First-principles data

| formula | space group | case | theory | remark | result |
|---|---|---|---|---|---|
| α-quartz SiO2 | P3221, no. 154 | iridium interstitial (Ir_i), charge +3 | DFT (r2SCAN) | - | Bader charge on a single O atom at 3.7 Å from the defect centre -1.61 e |
| amorphous In-Ga-Zn oxide (In:Ga:Zn = 1:2:1) | - | Ga atom (bonded to 4 O; 3.40 Å from the defect) at an O vacancy holding one H (charge -1; as H on metal; the missing O was bonded to 1 In, 1 Ga and 1 Zn; nearest metals Zn at 1.7 Å, Ga at 1.9 Å, In at 2.6 Å, Ga at 3.0 Å and Ga at 3.4 Å) | LAK on r2SCAN geometries | such values missed their lab check; a learned potential made the glass; it may ionize in a larger cell; metals trap two of the electrons, and in HSE06 such forms are almost never as stable as charge +1 | gallium-71 quadrupolar coupling C_Q 8.6 MHz |
| m-HfO2 | - | vacancy–strontium complex (VO–SrHf), charge -1, spin 1/2, on the O site with 3 Hf at a mean 2.08 Å, about C1 symmetry | DD-PBE0 on HSE06 geometries | - | integrated spin density summed over all Hf sites 0.52 electrons; integrated spin density summed over all O sites 0.31 electrons; integrated spin density summed over all Sr sites 0.16 electrons |
| Al:HfO2 in the antipolar Pbca phase, 12.5 cation% Al, with compensating V_O on 3.12% of O sites | - | clamped to the polar phase's (111) plane at -2% biaxial strain, in its own lowest orientation, one quasi-random Hf28Al4O62 cell | DFT (r2SCAN) | not checked against measurements; a more distorted form of the stress-free polar phase is lower | relative energy with respect to the ferroelectric Pca2_1 film -18.4 meV per formula unit |